crystal; space group; case; functional; remark; result
Sc₄GaB₂N₇; Cm, #8; -; PET-OMat-S (machine-learned potential); -; "shear modulus (Hill average) 65.90 GPa; Young's modulus (Hill average) 166.7 GPa; Poisson's ratio (Hill average) 0.265; longitudinal speed of sound in a polycrystal 7.413 km/s; transverse speed of sound in a polycrystal 4.193 km/s; elastic Debye temperature 611.8 K"
Ge₂Bi₂Te₅; Cm, #8; -2% isotropic strain within the (100) plane; DFT-PBEsol; -; "energy relative to the unstrained cell 8.162 meV/atom; mean in-plane stress, positive in tension -2.087 GPa"
B2NAs; P-4m2; -; GFN1-xTB (tight binding); -; lowest optical phonon at the zone centre (negative if imaginary) 310.5 cm⁻¹
Ba₂Ag₂PAs; P6̄m2, #187; -; DFT-PBEsol; doubtful; lattice constant c 8.858 Å